Compound; Symmetry; Functional; Result
Cu2Se; C2/m; r2SCAN+rVV10; "elastic constant (C11) 146 GPa; elastic constant (C12) 75.1 GPa; elastic constant (C13) 22.5 GPa; elastic constant (C22) 113 GPa; elastic constant (C23) 20.2 GPa; elastic constant (C33) 44.2 GPa"
GaCd₂NaF₈; No. 65; r2SCAN; volume 14 Å³/atom
Sn₂NiSr₂; No. 12; r2SCAN; "unscreened plasma energy of free electrons 2.97 eV; least unscreened plasma energy over polarisations 1.99 eV; lowest plasmon 11.60 eV; sunlight absorbed by an opaque piece 52 %; daylight through a 10 nm film 36 %; width of hyperbolic range 0.00 eV"
ZnNi₅; No. 65; r2SCAN; "shear modulus 87.8 GPa; Young's modulus 230 GPa; Poisson ratio 0.31; density 9.16 g/cm³; hydrostatic bulk modulus 198 GPa; universal anisotropy index 1.2"
Zn₃MgSc₂; No. 164; r2SCAN; "quadrupole coupling size (Mg) 2.98 MHz; highest NQR line (Mg) 0.895 MHz"
OsNaKO₄; No. 82; r2SCAN; volume 19 Å³/atom
Zn₄LaSr₃; No. 123; r2SCAN; formation energy -0.2 eV/atom
La4IrGa12; Im-3m; r2SCAN; states at the Fermi level 0.36 per eV per atom